Calculated properties

crystal, functional, remark, result
Im-3m W(110) on P42/mnm ZnF2(110), r²SCAN+rVV10 with HSE06 band edges, this method failed a lab check: a barrier's change between two metals on one substrate, φBn 1.66 eV; φBp 4.49 eV
P63/mmc V2AlC(0001) on P42/nmc ZrO2(001), r²SCAN+rVV10 with HSE06 band edges, this method failed a lab check: a barrier's change between two metals on one substrate, φBn 0.839 eV; φBp 4.85 eV
AuGa₂/Cd₂SeTe(001) Schottky contact, r²SCAN with HSE06 band edges, this method failed a lab check: a barrier's change between two contacts on one III–V crystal; this method failed a lab check: a barrier's change between two nitrides or other such compounds on Si or Ge, φBn 0.0724 eV; φBp 1.02 eV
"CdF₂(110) covered by TiIr₃(110), coincidence cell 2", r²SCAN+rVV10 with HSE06 band edges, this method failed a lab check: a barrier's change between two metals on one substrate, φBn 0.318 eV; φBp 4.91 eV
TaBO₄(110) covered by body-centered cubic W(110), r²SCAN+rVV10 with HSE06 band edges, this method failed a lab check: a barrier's change between two metals on one substrate, φBn 1.11 eV; φBp 4.18 eV
NaBr(100) covered by Ir(100), r²SCAN+rVV10 with HSE06 band edges, this method failed a lab check: a barrier's change between two metals on one substrate, φBn 1.99 eV; φBp 3.35 eV
"Im-3m Ta(100) on R3m GeTe(11-20), fit 2", r²SCAN+rVV10 with HSE06 band edges, this method failed a lab check: a barrier's change between two metals on one substrate, φBn 0.890 eV
CaO(100) covered by Ti₂O₃(112̄0), r²SCAN+rVV10 with HSE06 band edges, this method failed a lab check: a barrier's change between two metals on one substrate, φBn 1.51 eV; φBp 3.80 eV